First-principles data

transition state of the gas-phase oxidative addition Ru(C2H5)Cp(CO) + CH3OH → RuH(C2H5)(CH3O)Cp(CO), singlet-state reaction | ωB97X-D3(BJ) | interatomic distance R(O-H) of the cleaving bond 1.52 angstrom | O-H Mayer bond order (breaking bond) 0.21 | length of the forming Ru–O bond 2.11 angstrom | MBO(Ru···O) for the bond being formed 0.55 | length of the forming Ru–H bond 1.58 angstrom | MBO(Ru···H) for the bond being formed 0.66
first-order saddle point along the gas-phase oxidative-addition pathway from Ru(CO)<sub>3</sub> + CH<sub>3</sub>OH to RuH(CH<sub>3</sub>O)(CO)<sub>3</sub>, singlet-state reaction | ωB97X-D3(BJ) | interatomic distance R(O-H) of the cleaving bond 1.41 angstrom | O-H Mayer bond order (breaking bond) 0.33 | length of the forming Ru–O bond 2.07 angstrom | MBO(Ru···O) for the bond being formed 0.44 | length of the forming Ru–H bond 1.62 angstrom | MBO(Ru···H) for the bond being formed 0.63
gaseous SiH3OH | PBE0-D3(BJ) | distance between bonded O and H atoms 0.96 angstrom | distance between bonded Si and O atoms 1.65 angstrom | shortest Si–H bond 1.480 angstrom | longest silicon-hydrogen bond length 1.49 angstrom
gas-phase reaction Si(CH3)3(N(CH3)2) + Si(O)(OSiH3)3 → Si(CH3)3(N(CH2)(CH3)) + Si(OH)(OSiH3)3, second reactant: a molecular model of a non-bridging oxygen, which is an Si-O radical; surface modeled: silica | ωB97X-D3(BJ) | newly formed O–H bond distance in product 2 0.96 angstrom | Mayer bond order of the new O-H bond in the second product 0.93 | Hirshfeld (stockholder) charge on the reaction-centre O of the second product -0.31 e
first-order saddle point along the gas-phase oxidative-addition pathway from MoCl<sub>4</sub> + H<sub>2</sub>O to MoH(OH)Cl<sub>4</sub>, singlet-state reaction | ωB97X-D3(BJ) | interatomic distance R(O-H) of the cleaving bond 1.43 angstrom | O-H Mayer bond order (breaking bond) 0.31 | length of the forming Mo–O bond 2.05 angstrom | MBO(Mo···O) for the bond being formed 0.72 | length of the forming Mo–H bond 1.64 angstrom | MBO(Mo···H) for the bond being formed 0.62
the gas-phase oxidative addition Rh(C2H4)(acac) + H2O → RhH(C2H4)(acac)(OH), acac: acetylacetonate | ωB97X-D3(BJ) (remark: a species has a lower, rearranged form) | distance in the product between the formerly bonded O and H atoms 2.66 angstrom | BO_Mayer(O–H) of the broken bond in the product 0.00 | length of the newly formed Rh–O bond in the product 1.93 angstrom | Rh–O Mayer bond order in the product (new bond) 0.93 | length of the newly formed Rh–H bond in the product 1.49 angstrom | Rh–H Mayer bond order in the product (new bond) 0.95
the reactant complex of the gas-phase oxidative addition Rh(acac)(CO) + H2O → RhH(acac)(OH)(CO), singlet; acac: acetylacetonate | ωB97X-D3(BJ) | scissile O–H bond distance 0.97 angstrom | Mayer bond order for the oxygen–hydrogen bond that undergoes cleavage in the reaction 0.95 | Rh–O distance (bond formed in the reaction) 2.14 angstrom | Rh-O Mayer bond order (bond formed by the reaction) 0.40 | Rh–H distance (bond formed in the reaction) 2.46 angstrom | Rh-H Mayer bond order (bond formed by the reaction) 0.00
gas-phase oxidative addition Ir(C2H4)Cp + CH3OH → IrH(C2H4)(CH3O)Cp | ωB97X-D3(BJ) | distance in the product between the formerly bonded O and H atoms 2.38 angstrom | BO_Mayer(O–H) of the broken bond in the product 0.00 | length of the newly formed Ir–O bond in the product 2.02 angstrom | Ir–O Mayer bond order in the product (new bond) 0.69 | length of the newly formed Ir–H bond in the product 1.57 angstrom | Ir–H Mayer bond order in the product (new bond) 0.85
gas-phase oxidative addition Ru(PhEt) + CH3OH → RuH(CH3O)(PhEt), PhEt: ethylbenzene | ωB97X-D3(BJ) | distance in the product between the formerly bonded O and H atoms 2.52 angstrom | BO_Mayer(O–H) of the broken bond in the product 0.00 | length of the newly formed Ru–O bond in the product 1.91 angstrom | Ru–O Mayer bond order in the product (new bond) 0.76 | length of the newly formed Ru–H bond in the product 1.61 angstrom | Ru–H Mayer bond order in the product (new bond) 0.93
first-order saddle point along the gas-phase oxidative-addition pathway from RhCl(CO)<sub>2</sub> + CH<sub>3</sub>OH to RhH(CH<sub>3</sub>O)Cl(CO)<sub>2</sub>, singlet-state reaction | ωB97X-D3(BJ) | interatomic distance R(O-H) of the cleaving bond 1.63 angstrom | O-H Mayer bond order (breaking bond) 0.24 | length of the forming Rh–O bond 2.00 angstrom | MBO(Rh···O) for the bond being formed 0.57 | length of the forming Rh–H bond 1.54 angstrom | MBO(Rh···H) for the bond being formed 0.73
reactant complex of the gas-phase oxidative addition Ir(acac) + CH3OH → IrH(CH3O)(acac), singlet; acac: acetylacetonate | ωB97X-D3(BJ) | scissile O–H bond distance 0.97 angstrom | Mayer bond order for the oxygen–hydrogen bond that undergoes cleavage in the reaction 0.95 | Ir–O distance (bond formed in the reaction) 2.13 angstrom | Ir-O Mayer bond order (bond formed by the reaction) 0.34 | Ir–H distance (bond formed in the reaction) 2.54 angstrom | Ir-H Mayer bond order (bond formed by the reaction) 0.00
transition state of the gas-phase oxidative addition Ru(Me-amd)2(CO) + H2O → RuH(Me-amd)2(OH)(CO), singlet path; Me-amd: N,N'-dimethylacetamidinate | ωB97X-D3(BJ) | interatomic distance R(O-H) of the cleaving bond 1.67 angstrom | O-H Mayer bond order (breaking bond) 0.16 | length of the forming Ru–O bond 2.11 angstrom | MBO(Ru···O) for the bond being formed 0.70 | length of the forming Ru–H bond 1.54 angstrom | MBO(Ru···H) for the bond being formed 0.76